| Formula | Case | Functional | Result |
|---|---|---|---|
| first transition state in the aqueous cleavage of the Si-C bond of Si(CH2SiH3)F2-CH2SiH3 (a cluster model of SiC or SiCO) by OH⁻ | 3 further explicit waters, etchant at 1 mol/L, associative path; at this point: Si-O forms and H transfer | B3LYP-D4/C-PCM | r(Si–C_leaving) 1.851 Å; magnitude of the unstable-mode frequency 112 cm⁻¹; r(Si–O, forming) 2.422 Å; angle θ between the incipient bond and the bond to the leaving group (LG) 82 degrees |
| gaseous SiPh⁻ | triplet, anion of: phenylsilicon | ωB97X-D3(BJ) | r(Si-C) (center to ligand) 1.911 Å |
| the first transition state in the aqueous cleavage of the Si-C bond of SiF3-CH2SiH3 (a cluster model of SiC or SiCO) by HF | 3 further explicit waters, etchant at 1 mol/L, associative path; at this point: Si-F forms and H transfer | B3LYP-D4/C-PCM | r(Si–C_leaving) 1.830 Å; magnitude of the unstable-mode frequency 213 cm⁻¹; r(Si–F, forming) 2.340 Å; angle θ between the incipient bond and the bond to the leaving group (LG) 83 degrees |
| second transition state in the aqueous cleavage of the Si-C bond of SiF3-CH2SiH3 (a cluster model of SiC or SiCO) by water | 3 further explicit waters, in pure water, associative path; at this point: H transfer | B3LYP-D4/C-PCM | r(Si–C_leaving) 1.864 Å; magnitude of the unstable-mode frequency 236 cm⁻¹ |
| reactant complex of the gas-phase ligand exchange Al(CH3CH(CH3)O)(CH3)2 + SiH3N(CH3)2 → Al(CH3CH(CH3)O)(N(CH3)2)(CH3) + SiH3CH3 | multiplicity: singlet | ωB97X-D3(BJ) | Si-C internuclear distance for the bond formed in going from reactants to products 3.97 Å; Mayer bond index of the Si-C bond that the reaction creates 0.00 |
| gaseous SiMe2(NiPr2)⁻ | singlet, anion of: (diisopropylamido)dimethylsilicon | ωB97X-D3(BJ) | r(Si-C) (center to ligand) 1.949 Å; distance between the silicon and nitrogen atoms 1.821 Å; bond angle ∠(C–Si–C) 97 degrees; minimum bond angle θ(C–Si–N) 100 degrees; largest angle subtended at Si by C and N 101 degrees |
| second transition state in the aqueous cleavage of the Si-C bond of SiF3-CH3 (a cluster model of a low-k organosilicate) by F⁻ | 2 further explicit waters, etchant at 1 mol/L, associative path; at this point: Si-O forms, Si-C breaks and H transfer | B3LYP-D4/C-PCM | r(Si–C_leaving) 2.136 Å; magnitude of the unstable-mode frequency 1470 cm⁻¹; r(Si–O, forming) 1.897 Å; angle θ between the incipient bond and the bond to the leaving group (LG) 79 degrees |
| first intermediate in the aqueous cleavage of the Si-C bond of Si(NH2)3-CH2SiH3 (a cluster model of SiCN) by acid hydrolysis with H3O⁺ | 3 further explicit waters, etchant at 1 mol/L, associative path; at this point: adduct | B3LYP-D4/C-PCM | r(Si–C_leaving) 1.877 Å; new Si–O bond length 1.661 Å; new bond–leaving group bond angle 117 degrees |
| second transition state in the aqueous cleavage of the Si-C bond of Si(OSiH3)2(OH)-CH3 (a cluster model of a low-k organosilicate) by OH⁻ | 3 further explicit waters, etchant at 1 mol/L, associative path; at this point: Si-C breaks and H transfer | B3LYP-D4/C-PCM | r(Si–C_leaving) 2.642 Å; magnitude of the unstable-mode frequency 604 cm⁻¹ |
| second transition state in the aqueous cleavage of the Si-C bond of Si(OH)3-CH2SiH3 (a cluster model of SiC or SiCO) by OH⁻ | 3 further explicit waters, etchant at 1 mol/L, associative path; at this point: Si-C breaks and H transfer | B3LYP-D4/C-PCM | r(Si–C_leaving) 2.839 Å; magnitude of the unstable-mode frequency 181 cm⁻¹ |
| intermediate in the aqueous cleavage of the Si-C bond of Si(OH)3-CH2SiH3 (a cluster model of SiC or SiCO) by water | 4 further explicit waters, in pure water, associative path; at this point: adduct | B3LYP-D4/C-PCM | r(Si–C_leaving) 1.886 Å |
| gaseous SiMe2(SMe)⁺ | singlet, cation of: (methanethiolato)dimethylsilicon | ωB97X-D3(BJ) | r(Si-C) (center to ligand) 1.824 Å; distance between the silicon and sulfur atoms 2.025 Å; bond angle ∠(C–Si–C) 122 degrees; minimum bond angle θ(C–Si–S) 117 degrees; largest angle subtended at Si by C and S 121 degrees |
| intermediate in the aqueous cleavage of the Si-C bond of SiF3-CH2CH2SiH3 (a cluster model of SiC or SiCO) by water | 3 further explicit waters, in pure water, associative path; at this point: adduct | B3LYP-D4/C-PCM | r(Si–C_leaving) 1.874 Å; new Si–O bond length 1.702 Å; new bond–leaving group bond angle 122 degrees |
| first transition state in the aqueous cleavage of the Si-C bond of Si(OH)3-CH3 (a cluster model of a low-k organosilicate) by water | 3 further explicit waters, in pure water, associative path; at this point: Si-O forms and 2 H transfers | B3LYP-D4/C-PCM | r(Si–C_leaving) 1.880 Å; magnitude of the unstable-mode frequency 714 cm⁻¹; r(Si–O, forming) 1.856 Å; angle θ between the incipient bond and the bond to the leaving group (LG) 91 degrees |
| gas-phase ligand exchange between SiH(CH3)3 and Zn(C2H5)2 to form SiH(CH2CH3)(CH3)2 and Zn(C2H5)(CH3) | - | ωB97X-D3(BJ) | r(Si–C) for the bond formed in the first product 1.88 Å; Mayer bond index for the Si-C bond formed in the first product 1.06; Hirshfeld stockholder charge on the first product's silicon atom 0.35 e; interatomic distance R(Zn-C) of the newly created bond in the second product 1.94 Å; MBO(Zn–C) for the new bond in the second product 1.01; Hirshfeld atomic charge of Zn in the second reaction product 0.48 e |
| the product complex of the gas-phase reaction HfCpCl3 + SiH(OSiH3)3 → HfHCl3 + Si(OSiH3)3(cyclo[CHCHCHCHCH]) | singlet; second reactant: a molecular model of a hydride; surface modeled: silica | ωB97X-D3(BJ) | Si-C internuclear distance for the bond formed in going from reactants to products 1.91 Å; Mayer bond index of the Si-C bond that the reaction creates 0.95 |